beta-Si3N4 [P63/m], Se on N's site, 2c (on the threefold axis) N site, charge +1, no free-carrier scattering, 1e20 defects/cm³, averaged over directions; r2SCAN + T-matrix and Boltzmann transport (remark: this method missed its lab check on dopants that give free carriers; this method makes the pure crystal's conductivity far too high); κL (300 K, defect mass perturbation only): 110 W/(m K)
4H-carborundum, fluorine incorporated on the carbon sublattice, 4H polytype, hexagonal (h) C site, neutral, 1 unpaired electron, F relaxed off the site, averaged over directions; r2SCAN + T-matrix and Boltzmann transport (remark: this method missed its lab check; leaves out scattering by the defect's spin or reorientation; may not be converged in the phonon mesh; rough, as a distortion around the defect is nearly unstable); κL at 300 K with 1 × 10¹⁷ defects/cm³: 425 W/(m K); lattice thermal conductivity (LTC) with 1 × 10^18 defects/cm^3 at T = 300 K: 401 W/(m K); lattice heat conductivity for 1 × 10¹⁹ defects per cubic centimeter at 300 K: 301 W/(m K); lattice thermal conductivity (LTC) with 1 × 10^20 defects/cm^3 at T = 300 K: 152 W/(m K)
zinc-blende InP [F-43m], Zr on In's site, charge +1, no free-carrier scattering, 1e20 defects/cm³; r2SCAN + T-matrix and Boltzmann transport (remark: this method missed its lab check on dopants that give free carriers; the defect's scattering is probably a little low); lattice thermal conductivity at 300 K with a boundary scattering length of 20 nm: 4.14 W/(m K); lattice thermal conductivity at 300 K with a boundary scattering length of 100 nm: 9.57 W/(m K); lattice thermal conductivity at 300 K with a boundary scattering length of 1000 nm: 19.2 W/(m K)
α-germanium, substitutional chromium, 1 × 10^20 defects per cm^3, each with charge -1 and 3 unpaired electrons, no phonon scattering by free carriers; HSE06 (partly with r2SCAN force constants) + T-matrix and Boltzmann transport (remark: the same calculation in r2SCAN missed its lab check on dopants that give free carriers; leaves out scattering by the defect's spin or reorientation; from a small supercell, whose images affect the defect strongly); κL (300 K, defect mass perturbation only): 64.7 W/(m K); κ_lat at 300 K with the defect modeled as a pure force-constant perturbation: 20.3 W/(m K)
BN [F-43m], Ti on B's site, charge +1, no free-carrier scattering, 1e20 defects/cm³; r2SCAN + T-matrix and Boltzmann transport (remark: this method missed its lab check on dopants that give free carriers); κL (300 K, defect mass perturbation only): 397 W/(m K)
zinc-blende BP [F-43m], Hf on B's site, charge +1, Hf relaxed off the site, no free-carrier scattering; HSE06 (partly with r2SCAN force constants) + T-matrix and Boltzmann transport (remark: the same calculation in r2SCAN missed its lab check on dopants that give free carriers; from a small supercell, whose images affect the defect strongly); κL at 300 K with 1 × 10¹⁷ defects/cm³: 525 W/(m K); lattice thermal conductivity (LTC) with 1 × 10^18 defects/cm^3 at T = 300 K: 471 W/(m K); lattice heat conductivity for 1 × 10¹⁹ defects per cubic centimeter at 300 K: 302 W/(m K); lattice thermal conductivity (LTC) with 1 × 10^20 defects/cm^3 at T = 300 K: 103 W/(m K)
bixbyite diindium trioxide, zinc interstitial, q = +2, no scattering by free electrons or holes; r2SCAN + T-matrix and Boltzmann transport (remark: this method missed its lab check on dopants that give free carriers; the defect's scattering is probably a little low); κL at 300 K with 1 × 10¹⁷ defects/cm³: 13.4 W/(m K); lattice thermal conductivity (LTC) with 1 × 10^18 defects/cm^3 at T = 300 K: 13.3 W/(m K); lattice heat conductivity for 1 × 10¹⁹ defects per cubic centimeter at 300 K: 12.4 W/(m K); lattice thermal conductivity (LTC) with 1 × 10^20 defects/cm^3 at T = 300 K: 8.88 W/(m K)
zinc-blende aluminium arsenide, hafnium incorporated on the aluminum sublattice, q = +1, no scattering by free electrons or holes; PBEsol (partly with r2SCAN force constants) + T-matrix and Boltzmann transport (remark: the same calculation in r2SCAN missed its lab check on dopants that give free carriers; the defect's scattering is probably a little low); κL at 300 K with 1 × 10¹⁷ defects/cm³: 69.8 W/(m K); lattice thermal conductivity (LTC) with 1 × 10^18 defects/cm^3 at T = 300 K: 64.9 W/(m K); lattice heat conductivity for 1 × 10¹⁹ defects per cubic centimeter at 300 K: 48.2 W/(m K); lattice thermal conductivity (LTC) with 1 × 10^20 defects/cm^3 at T = 300 K: 22.7 W/(m K); κ_lat(300 K) at a defect concentration of 1×10²¹ cm⁻³: 7.59 W/(m K)
alpha-aluminum(III) oxide, indium incorporated on the aluminum sublattice, q = -2, In displaced from the lattice site, without electron-phonon scattering, isotropic average; HSE06 (partly with r2SCAN force constants) + T-matrix and Boltzmann transport (remark: the same calculation in r2SCAN missed its lab check on dopants that give free carriers; the defect's scattering is probably a little low; may not be converged in the phonon mesh); κL at 300 K with 1 × 10¹⁷ defects/cm³: 37.3 W/(m K); lattice thermal conductivity (LTC) with 1 × 10^18 defects/cm^3 at T = 300 K: 36.9 W/(m K); lattice heat conductivity for 1 × 10¹⁹ defects per cubic centimeter at 300 K: 34.4 W/(m K); lattice thermal conductivity (LTC) with 1 × 10^20 defects/cm^3 at T = 300 K: 24.1 W/(m K); κ_lat(300 K) at a defect concentration of 1×10²¹ cm⁻³: 10.6 W/(m K)
wurtzite aluminium nitride, silicon interstitial, [defect] = 1×10²⁰ cm⁻³, q = +2, ignoring scattering from mobile carriers; HSE06 (partly with r2SCAN force constants) + T-matrix and Boltzmann transport (remark: the same calculation in r2SCAN missed its lab check on dopants that give free carriers; the defect's scattering is probably a little low; rough, as a distortion around the defect is nearly unstable); κL (⊥ c, 300 K): 120 W/(m K); κL ∥ c at 300 K: 99.8 W/(m K)
zinc-blende GeSi, aluminum incorporated on the silicon sublattice, ordered host, defect in charge state -1, excluding free-carrier scattering; PBEsol (partly with r2SCAN force constants) + T-matrix and Boltzmann transport (remark: the same calculation in r2SCAN missed its lab check on dopants that give free carriers; the change in the bonds probably reaches beyond the atoms calculated; the real, disordered material conducts heat much less well); κL at 300 K with 1 × 10¹⁷ defects/cm³: 109 W/(m K); lattice thermal conductivity (LTC) with 1 × 10^18 defects/cm^3 at T = 300 K: 108 W/(m K); lattice heat conductivity for 1 × 10¹⁹ defects per cubic centimeter at 300 K: 104 W/(m K); lattice thermal conductivity (LTC) with 1 × 10^20 defects/cm^3 at T = 300 K: 81.5 W/(m K); κ_lat(300 K) at a defect concentration of 1×10²¹ cm⁻³: 41.6 W/(m K)
zinc-blende aluminium antimonide, oxygen interstitial, q = -2, no scattering by free electrons or holes; PBEsol (partly with r2SCAN force constants) + T-matrix and Boltzmann transport (remark: the same calculation in r2SCAN missed its lab check on dopants that give free carriers; the defect's scattering is probably a little low); κL at 300 K with 1 × 10¹⁷ defects/cm³: 40.6 W/(m K); lattice thermal conductivity (LTC) with 1 × 10^18 defects/cm^3 at T = 300 K: 39.6 W/(m K); lattice heat conductivity for 1 × 10¹⁹ defects per cubic centimeter at 300 K: 32.7 W/(m K); lattice thermal conductivity (LTC) with 1 × 10^20 defects/cm^3 at T = 300 K: 16.5 W/(m K); κ_lat(300 K) at a defect concentration of 1×10²¹ cm⁻³: 6.30 W/(m K)
α-gallium mononitride, molybdenum incorporated on the gallium sublattice, direction-averaged, q = +3, n_def = 1e20 cm⁻³, carrier-phonon scattering not included; PBEsol (partly with r2SCAN force constants) + T-matrix and Boltzmann transport (remark: the same calculation in r2SCAN missed its lab check on dopants that give free carriers; from a small supercell, whose images affect the defect strongly); κL (300 K, defect mass perturbation only): 190 W/(m K)
diamond cubic elemental silicon [Fd-3m, No. 227], copper interstitial, [defect] = 1×10²⁰ cm⁻³, q = +1, ignoring scattering from mobile carriers; HSE06 (partly with r2SCAN force constants) + T-matrix and Boltzmann transport (remark: the same calculation in r2SCAN missed its lab check on dopants that give free carriers); lattice thermal conductivity κL at 300 K with the defect modeled as a massless force-constant perturbation: 137 W/(m K)
zinc-blende InAs [F-43m], Hf on In's site, charge +1, no free-carrier scattering, 1e20 defects/cm³; HSE06 (partly with r2SCAN force constants) + T-matrix and Boltzmann transport (remark: the same calculation in r2SCAN missed its lab check on dopants that give free carriers; the defect's scattering is probably a little low); κ_lat at 300 K with the defect modeled as a pure force-constant perturbation: 18.4 W/(m K)
wurtzite zinc monoxide [P63mc, No. 186], silicon incorporated on the zinc sublattice, direction-averaged, q = +2, n_def = 1e20 cm⁻³, carrier-phonon scattering not included; PBEsol (partly with r2SCAN force constants) + T-matrix and Boltzmann transport (remark: the same calculation in r2SCAN missed its lab check on dopants that give free carriers; the defect's scattering is probably a little low); lattice thermal conductivity at 300 K with a boundary scattering length of 20 nm: 8.32 W/(m K); lattice thermal conductivity at 300 K with a boundary scattering length of 100 nm: 15.0 W/(m K); lattice thermal conductivity at 300 K with a boundary scattering length of 1000 nm: 24.4 W/(m K)
magnesium monoxide (MgO) [Fm-3m, No. 225], arsenic incorporated on the oxygen sublattice, neutral charge state with 1 unpaired electron; HSE06 (partly with r2SCAN force constants) + T-matrix and Boltzmann transport (remark: the same calculation in r2SCAN missed its lab check; leaves out scattering by the defect's spin or reorientation); κL at 300 K with 1 × 10¹⁷ defects/cm³: 54.8 W/(m K); lattice thermal conductivity (LTC) with 1 × 10^18 defects/cm^3 at T = 300 K: 54.2 W/(m K); lattice heat conductivity for 1 × 10¹⁹ defects per cubic centimeter at 300 K: 49.9 W/(m K); lattice thermal conductivity (LTC) with 1 × 10^20 defects/cm^3 at T = 300 K: 33.2 W/(m K); κ_lat(300 K) at a defect concentration of 1×10²¹ cm⁻³: 12.6 W/(m K)
rutile GeO2 [P42/mnm], As on Ge's site, charge +1, no free-carrier scattering, 1e20 defects/cm³; r2SCAN + T-matrix and Boltzmann transport (remark: this method missed its lab check on dopants that give free carriers; the defect's scattering is probably a little low; the change in the bonds probably reaches beyond the atoms calculated); κL (⊥ c, 300 K): 42.9 W/(m K); κL ∥ c at 300 K: 68.8 W/(m K)
3C-gallium monophosphide, silicon incorporated on the gallium sublattice, q = +1, no scattering by free electrons or holes; PBEsol (partly with r2SCAN force constants) + T-matrix and Boltzmann transport (remark: the same calculation in r2SCAN missed its lab check on dopants that give free carriers; the defect's scattering is probably a little low); κL at 300 K with 1 × 10¹⁷ defects/cm³: 96.9 W/(m K); lattice thermal conductivity (LTC) with 1 × 10^18 defects/cm^3 at T = 300 K: 96.4 W/(m K); lattice heat conductivity for 1 × 10¹⁹ defects per cubic centimeter at 300 K: 91.6 W/(m K); lattice thermal conductivity (LTC) with 1 × 10^20 defects/cm^3 at T = 300 K: 66.2 W/(m K); κ_lat(300 K) at a defect concentration of 1×10²¹ cm⁻³: 28.9 W/(m K)
IGZO (ZnInGaO4) [R3m, No. 160], iron incorporated on the zinc sublattice, ordered approximant, 1e20 defects/cc, each with charge +2 and 4 unpaired e⁻, excl. free-carrier scattering, directional avg.; r2SCAN + T-matrix and Boltzmann transport (remark: this method missed its lab check on dopants that give free carriers; the defect's scattering is probably a little low; leaves out scattering by the defect's spin or reorientation; the real, disordered material conducts heat much less well); lattice thermal conductivity at 300 K with a boundary scattering length of 20 nm: 5.03 W/(m K); lattice thermal conductivity at 300 K with a boundary scattering length of 100 nm: 8.55 W/(m K); lattice thermal conductivity at 300 K with a boundary scattering length of 1000 nm: 14.4 W/(m K)
diamond (carbon), substitutional vanadium, q = +1, V relaxed off-site, no electron–phonon scattering; r2SCAN + T-matrix and Boltzmann transport (remark: this method missed its lab check on dopants that give free carriers); κL at 300 K with 1 × 10¹⁷ defects/cm³: 2320 W/(m K); lattice thermal conductivity (LTC) with 1 × 10^18 defects/cm^3 at T = 300 K: 2150 W/(m K); lattice heat conductivity for 1 × 10¹⁹ defects per cubic centimeter at 300 K: 1440 W/(m K); lattice thermal conductivity (LTC) with 1 × 10^20 defects/cm^3 at T = 300 K: 565 W/(m K)
cubic gallium(III) antimonide, fluorine incorporated on the antimony sublattice, charge-neutral defect, F relaxed from the lattice site to an interstitial-like position next to a vacancy; HSE06 (partly with r2SCAN force constants) + T-matrix and Boltzmann transport (remark: the same calculation in r2SCAN missed its lab check; from a small supercell, whose images affect the defect strongly); κL at 300 K with 1 × 10¹⁷ defects/cm³: 40.6 W/(m K); lattice thermal conductivity (LTC) with 1 × 10^18 defects/cm^3 at T = 300 K: 39.1 W/(m K); lattice heat conductivity for 1 × 10¹⁹ defects per cubic centimeter at 300 K: 30.1 W/(m K); lattice thermal conductivity (LTC) with 1 × 10^20 defects/cm^3 at T = 300 K: 13.5 W/(m K); κ_lat(300 K) at a defect concentration of 1×10²¹ cm⁻³: 4.44 W/(m K)
cubic boron monoarsenide [F-43m, No. 216], sulfur incorporated on the arsenic sublattice, [defect] = 1×10²⁰ cm⁻³, q = +1, ignoring scattering from mobile carriers; PBEsol (partly with r2SCAN force constants) + T-matrix and Boltzmann transport (remark: the same calculation in r2SCAN missed its lab check on dopants that give free carriers); κL (300 K, defect mass perturbation only): 263 W/(m K); κ_lat at 300 K with the defect modeled as a pure force-constant perturbation: 598 W/(m K)
wurtzite InN [P63mc], averaged over directions; HSE06 (partly with r2SCAN force constants) + Boltzmann transport (3- and 4-phonon scattering) (remark: only informally compared with measurements); isotopically pure lattice thermal conductivity at 300 K: 134 W/(m K)
zinc-blende gallium monoarsenide [F-43m, No. 216], tungsten incorporated on the gallium sublattice, 1 × 10^20 defects per cm^3, each with charge +1 and 2 unpaired electrons, no phonon scattering by free carriers; r2SCAN + T-matrix and Boltzmann transport (remark: this method missed its lab check on dopants that give free carriers; leaves out scattering by the defect's spin or reorientation); κL (300 K, defect mass perturbation only): 26.8 W/(m K)
β-gallium sesquioxide, oxygen vacancies, orientation-averaged, oxygen site of coordination number 4, charge state +2, phonon scattering by carriers ignored; PBEsol (partly with r2SCAN force constants) + T-matrix and Boltzmann transport (remark: the same calculation in r2SCAN missed its lab check on dopants that give free carriers; the defect's scattering is probably a little low; a lower structure may have been missed; this charge state may not be the stable one); κL at 300 K with 1 × 10¹⁷ defects/cm³: 17.0 W/(m K); lattice thermal conductivity (LTC) with 1 × 10^18 defects/cm^3 at T = 300 K: 16.9 W/(m K); lattice heat conductivity for 1 × 10¹⁹ defects per cubic centimeter at 300 K: 16.5 W/(m K); lattice thermal conductivity (LTC) with 1 × 10^20 defects/cm^3 at T = 300 K: 13.9 W/(m K); κ_lat(300 K) at a defect concentration of 1×10²¹ cm⁻³: 7.71 W/(m K)
baddeleyite-type hafnium(IV) oxide, magnesium incorporated on the hafnium sublattice, direction-averaged, q = -2, n_def = 1e20 cm⁻³, carrier-phonon scattering not included; HSE06 (partly with r2SCAN force constants) + T-matrix and Boltzmann transport (remark: the same calculation in r2SCAN missed its lab check on dopants that give free carriers; the host's anharmonic force constants fit less well than usual); κL (300 K, defect mass perturbation only): 12.2 W/(m K)
zinc-blende aluminum monophosphide, sulfur incorporated on the phosphorus sublattice, [defect] = 1×10²⁰ cm⁻³, q = +1, ignoring scattering from mobile carriers; HSE06 (partly with r2SCAN force constants) + T-matrix and Boltzmann transport (remark: the same calculation in r2SCAN missed its lab check on dopants that give free carriers; the defect's scattering is probably a little low); κ_lat at 300 K with the defect modeled as a pure force-constant perturbation: 97.5 W/(m K)